magnesium–lead neutral-atom pair in isolation, lowest state found, head-on (180° c.m. scattering), c.m. energies | scalar-relativistic MP2 (remark: not checked against measurements; lacks spin-orbit coupling, which matters here) | distance of closest approach (at 1 eV): 2.150 Å | distance of closest approach (at 3 eV): 1.955 Å | distance of closest approach (at 10 eV): 1.657 Å | distance of closest approach (at 30 eV): 1.359 Å | distance of closest approach (at 100 eV): 1.061 Å
amorphous TiO$_{2}$ with 4.1 OH/nm², reaction [C4H11O3P]* + Ru(tmm)(CO)3 → [C4H11O3P]Ru(tmm)(CO)2* + CO (Ru(tmm)(CO)3 = tricarbonyl(trimethylenemethane)ruthenium) at a full inhibitor layer of butylphosphonic acid (bound by BuPO3H2 + OH* → PC4H10O3* + H2O; 3.4 per nm²), lateral cell area 1.46 nm², under 10 Pa of gas | transition-state theory on optB88-vdW//r2SCAN+rVV10 (remark: not checked against measurements; one patch of a glass that a learned potential made; the separated products may be too high; with estimated vibrations) | Arrhenius activation energy of desorption of the gaseous product (250 °C): 0.26 eV | log10 of the rate constant of desorption of the gaseous product in s⁻¹ (250 °C): 11.8
diamond cubic silicon in Fd-3m, vanadium substitutional, defect charge -1, spin moment 2 μ$_{B}$, concentration 1·10²⁰ cm⁻³, neglecting scattering by free electrons and holes | PBEsol (partly with r2SCAN force constants) + T-matrix and Boltzmann transport (remark: the same calculation in r2SCAN missed its lab check on dopants that give free carriers; leaves out scattering by the defect's spin or reorientation; from a small supercell, whose images affect the defect strongly) | lattice thermal conductivity at 300 K (free paths limited by boundaries to 20 nm): 11.1 W/(m K) | lattice thermal conductivity at 300 K (free paths limited by boundaries to 100 nm): 20.2 W/(m K) | lattice thermal conductivity at 300 K (free paths limited by boundaries to 1000 nm): 33.0 W/(m K)
gas-phase reaction Sn(NMe2)4 + HF → SnF(NMe2)3 + HNMe2 | ωB97M(2)//PBE0-D3(BJ) (remark: not checked against measurements) | reaction enthalpy at 298 K: -63.8 kJ/mol
hydroxylated monoclinic HfO2(-111), with 2.3 terminal OH and 2.3 bridging OH per nm², surface Hf atom (bonded to 6 O, and to F of the adsorbate; 1.9 Å below the adsorbate-free surface's top heavy atom) beside intact adsorbed hexafluorobutadiene, coverage 0.76 per nm² | PBEsol ΔSCF on r2SCAN+rVV10 geometries (remark: its lab check passed, but had no case like this; its calibration, in a metal, may not carry over; a bond of the surface opens; less sure for a transition metal in a compound) | core-level Hf 4f7/2 binding energy (from the vacuum level of the adsorbate-free surface, calibrated to one measured line): 21.16 eV
antiparallel ZrSe$_{2}$ homobilayer with the stacking sequence AbC AcB, out-of-plane pressure of 1 GPa, stacking labeled bottom to top, anions in uppercase | LDA (remark: not checked against measurements; rough, as the gap is nearly or fully closed) | valence band maximum relative to the vacuum above: -5.544 eV | conduction band minimum relative to the vacuum above: -5.411 eV
process HF + Sn(OH)$_{3}$(OIn(OH)$_{2}$(H$_{2}$O)) → In(OH)$_{3}$(H$_{2}$O) + SnF(OH)$_{3}$ in the aqueous phase, 1 M in pure H2O, no dissociation, no explicit solvent waters | r2SCAN-D4/SMD//B3LYP-D4 (remark: checked against only a few measurements; the continuum hydrates HF too weakly) | Gibbs energy of reaction at 25 °C: -24.6 kJ/mol
NH$_{3}$ adsorbate on the Al/Ni-terminated NiAl(110) facet | rev-vdW-DF2 (remark: this method missed its lab check) | adsorption energy (negative if bound): -0.88 eV
a-InGaZnO$_{4}$ (low density, 5.24 g/cc), In atom (bonded to 5 O; 3.12 Å from the defect) at an O vacancy (charge +2; the missing O was bonded to 1 In, 1 Ga and 1 Zn; nearest metals In at 2.5 Å, Zn at 2.7 Å, Ga at 2.8 Å, Zn at 3.0 Å and In at 3.1 Å) | r2SCAN (remark: such values missed their lab check, which had only other elements; a learned potential made the glass) | quadrupole coupling C_Q of ¹¹⁵In: 174 MHz | field-gradient asymmetry η: 0.78
reaction AlH(CH3)2* → Al(CH3)2* + H* on Al-terminated θ-CuAl2(001) precovered with 2.2 acac per nm², 1.83 nm² cell, acac: acetylacetonate | harmonic transition-state theory on optB88-vdW//rev-vdW-DF2 (remark: the same calculation in rev-vdW-DF2 missed its lab check on clean surfaces' barriers; the surface itself rearranges; the layer rearranges into a lower form than its reference; the layer has a lower arrangement that the search missed; counts from the reactant's rearranged layer) | log10 of the forward rate constant in s⁻¹ (200 °C): 8.3 | log10 of the forward rate constant in s⁻¹ (300 °C): 9.3 | log10 of the forward rate constant in s⁻¹ (400 °C): 9.9
HfO$_{2}$ on SiO$_{2}$ (both amorphous), O atom (bonded to 3 Hf at 1.99 to 2.07 Å; 3.7 Å from the defect's centre; 3.3 Å into the amorphous HfO2 from the interface) at an O vacancy (charge 0; 5.5 Å into the amorphous HfO2 from the interface) in a stack | HSE06 ΔSCF (remark: atoms' shifts narrowly missed their lab check; one small model of the interface) | core-level O 1s binding-energy shift (relative to the same atom without the defect): -0.05 eV
tetragonal polymorph of ZrO$_{2}$ (P42/nmc) with 3.12% of its cation sites taken by Y and 3.12% by Ta, relaxed lattice parameters and positions (zero stress), one Zr$_{30}$YTaO$_{64}$ SQS, no configurational averaging | PBEsol (remark: the same calculation in r2SCAN+rVV10 missed its lab check; functionals disagree widely) | mean static permittivity (at fixed strain): 58.8 | lowest principal static permittivity (at fixed strain): 20.5 | middle principal static permittivity (at fixed strain): 74.7 | highest principal static permittivity (at fixed strain): 81.1
short-circuited SrRuO$_{3}$/KNbO$_{3}$/SrRuO$_{3}$ (001) capacitor with a tetragonal P4mm film and SrO-terminated electrodes, 17-cation-layer film, NbO$_{2}$ termination, SrRuO$_{3}$ (cubic perovskite) strained to the film lattice, abrupt monodomain model | r2SCAN+rVV10 (remark: this method missed its lab check; carriers spilled into the film in r2SCAN+rVV10, so barriers and fields reflect a pinned band edge, not the interface; includes any change in the interface's bonding) | change in the electron barrier on polarization switching (pointing away from the electrode minus toward it): 0.64 eV | change in the electron barrier on polarization switching (pointing away from the electrode minus toward it, scaled to a thick film): 0.93 eV | effective screening length: 0.109 Å
SiF$_{3}$CH$_{3}$* on Si-terminated CoSi$_{2}$(111) | rev-vdW-DF2 (remark: this method missed its lab check) | adsorption energy (negative if bound): -0.27 eV | formation energy (against CH4(g), SiH4(g), HF(g) and H2(g)): -4.14 eV
amorphous In-Ga-O with In:Ga = 3:1, In atom (bonded to 6 O at 2.11 to 2.53 Å), pristine, quenched model 4 | r2SCAN with semicore states (remark: such values missed their lab check, which had only other elements; a learned potential made the glass) | quadrupole coupling C_Q of ¹¹⁵In: 268 MHz
TiN in Fm-3m, in tension along [111], other stresses relaxed | r2SCAN (remark: past the first instability in r2SCAN) | distance between the Ti-N neighbours that the load stretches most (at 32.5% tensile strain): 2.320 Å | distance between the Ti-N neighbours that the load stretches most (at 35% tensile strain): 2.342 Å | distance between the Ti-N neighbours that the load stretches most (at 37.5% tensile strain): 2.363 Å | distance between the Ti-N neighbours that the load stretches most (at 40% tensile strain): 2.384 Å | distance between the Ti-N neighbours that the load stretches most (at 42.5% tensile strain): 2.405 Å | distance between the Ti-N neighbours that the load stretches most (at 45% tensile strain): 2.425 Å
gas-phase dissociative ionization e⁻ + Zr(NEt2)2 → Zr(NEt2) + NEt2⁺ (rearranged) + 2 e⁻ | PBE0-D3(BJ)//ωB97X-D3(BJ) (remark: not checked against measurements; a ground state's spin is unsure) | thermochemical threshold energy at 0 K: 9.05 eV
(0001)-oriented WZ AlN between two shorted SrRuO$_{3}$(001) electrodes terminated by SrO planes, 8 cation planes thick, cubic perovskite SrRuO3 strained to fit the film, abrupt single-domain model, planes counted from the interface that the polarization points away from | r2SCAN+rVV10 (remark: not checked against measurements; an electrode reconstructed) | density of states at the Fermi level in cation plane 1: 0.018 per eV per cation | density of states at the Fermi level in cation plane 2: 0.0071 per eV per cation | density of states at the Fermi level in cation plane 3: 0.0010 per eV per cation | density of states at the Fermi level in cation plane 4: 0.00012 per eV per cation | density of states at the Fermi level in cation plane 5: 2e-05 per eV per cation | density of states at the Fermi level in cation plane 6: 1.6e-05 per eV per cation
elementary reaction SiH$_{4}$* → SiH$_{3}$* + H* on Si-terminated MoSi$_{2}$(112) (tetragonal phase) at a preadsorbed Si coverage of 16.9 nm⁻², surface cell area 1.24 nm² | optB88-vdW//rev-vdW-DF2 (remark: the same calculation in rev-vdW-DF2 missed its lab check on clean surfaces' barriers; the layer has a lower arrangement that the search missed; the surface itself rearranges; counts from the reactant's rearranged layer) | energy of the transition state relative to the gas-phase reactant: 0.06 eV
low-density SiO$_{2}$ glass, one triplet O2 molecule, single-cell bottleneck, center-to-nearest-atom distance 3.41 Å in the pristine glass, closest gas–glass approach 3.04 Å between O and O | PBE0-D3(BJ) on r2SCAN+rVV10 geometries (remark: not checked against measurements; the glass is a bond-switching model; the search can miss sites where the gas takes an electron or reacts; the top is approximate, as no saddle converged) | barrier to permeation (highest point of the easiest path through the glass, relative to the free gas): -0.14 eV | barrier to diffusion (highest point of the easiest path through the glass, relative to the lowest site): 0.09 eV
P2 adsorbate on the Al/Sc-terminated Al$_{3}$Sc(111) facet | rev-vdW-DF2 | net Bader charge on the adsorbate: -2.41 e | work function change on adsorption (one adsorbate per 1.16 nm²): 0.22 eV | highest harmonic wavenumber of the adsorbate: 340 cm-1
dissociative attachment of a free electron to SiF$_{2}$ClI (gas phase, products SiF$_{2}$I⁻ and Cl) | r2SCAN-D4//ωB97X-D3(BJ) (remark: not checked against measurements) | thermochemical threshold energy at 0 K: 2.00 eV
reaction [In(NH$_{3}$)$_{5}$(H$_{2}$O)]³⁺ + NH$_{3}$ ⇌ [In(NH$_{3}$)$_{6}$]³⁺ + H$_{2}$O in aqueous solution | DLPNO-CCSD(T)/CBS//B3LYP-D4 plus ωB97M-V/SMD solvation with no outer waters (remark: the same calculation in ωB97M-V/SMD missed its lab check; the method's mean absolute error on like measurements is 9.5 log units) | log10 of the binding constant at 25 °C: 4.4
beta-Ga2O3 in C2/m, Mg on Ga's site, on the Ga site with 6 O neighbours at a mean 2.00 Å, net spin 2 μB at charge +1 and 1 μB at charge 0, in a metastable form at charge 0 | HSE06 (remark: from an extrapolated curve; such values missed their lab check) | relaxation energy (charge +1, from the geometry of charge 0): 1.04 eV | Huang Rhys factor (charge +1, from the geometry of charge 0): 28
reaction Ru(hfac)2* → Ru(CF3C(O)CC(CF3)O)(hfac)* + H* on Ru(0001), hfac: hexafluoroacetylacetonate | rev-vdW-DF2 (remark: this method puts whole depositions too far uphill) | reaction energy (each species adsorbed separately): 0.15 eV
amorphous phase of In-Ga-Zn-O with 1:2:1 cation stoichiometry, O atom (bonded to 1 In, 2 Ga and 1 Zn; 2.88 Å from the defect) at an O vacancy holding one H (charge +1; as H on metal; the missing O was bonded to 1 In, 2 Ga and 1 Zn; nearest metals Ga at 1.8 Å, Ga at 2.1 Å, In at 2.2 Å, Zn at 2.4 Å and Zn at 3.6 Å) | HSE06 on r2SCAN geometries (remark: such values missed their lab check; a learned potential made the glass) | quadrupole coupling C_Q of ¹⁷O: 2.21 MHz
Cl at an interstitial site in amorphous In-Ga oxide (In:Ga = 2:1 at. ratio), charge -1, as a chloride ion, with Cl bonded to Ga at 2.57 Å, In at 2.77 Å, In at 2.95 Å | r2SCAN (remark: a learned potential made the glass) | highest harmonic wavenumber of the defect's atoms, with the host held: 242 cm-1 | Bader charge of that Cl: -0.71 e
bare (111)-oriented aluminum surface, F atom (in F5Mo; bonded to Mo) of the adsorbed product of the step MoF6 → MoF5* + F*, θ = 0.91 nm⁻² | r2SCAN ΔSCF on r2SCAN+rVV10 geometries (remark: not checked against measurements; the product may have lower forms) | initial-state part of the F 1s shift (relative to F bonded to Mo in gaseous MoF6, after adding the adsorbate-free surface's work function): -3.49 eV
5-layer stack of WSe2 in AbA BcB CbC BaB AcA stacking, stacking sequence read from the bottom up, capital letters denote anions | r2SCAN+rVV10 (remark: not checked against measurements) | mean electrostatic potential at layer 5's atoms minus layer 4's (from the bottom): -54.5 mV | electron transfer upward from layer 4 to layer 5: 1.49 ×10¹² cm⁻²
O-deficient, Gd-doped monoclinic Hf$_{0.5}$Zr$_{0.5}$O$_{2}$ (P21/c), 6.25% of cation sites holding Gd and 1.56% of O sites empty for charge neutrality, epitaxial constraint: polar phase (001), biaxial strain -3%, orientation of lowest energy for this phase, 1 SQS, Hf$_{15}$Zr$_{15}$Gd$_{2}$O$_{63}$ | r2SCAN+rVV10 | volume per cation site: 33.82 Å³ | mean in-plane stress (positive if tensile): -14.4 GPa
an extra Mo atom in silicon-rich hydrogenated amorphous silicon nitride (SiN:H) with 13% H, mean over cells' lowest sites | r2SCAN+rVV10 on r2SCAN geometries (remark: not checked against measurements; the glass is a bond-switching model; charge or spin leaves the guest in some cells; an electronic state is unsure; inside a band) | transition level above valence band (+4/+3): -1.45 eV | transition level above valence band (+3/+2): -0.56 eV
amorphous In-Zn-O with In:Zn = 1:2, Zn atom (bonded to 4 O at 1.89 to 2.01 Å), pristine, quenched model 2 | r2SCAN with semicore states (remark: such values missed their lab check; a learned potential made the glass) | quadrupole coupling C_Q of ⁶⁷Zn: 21.3 MHz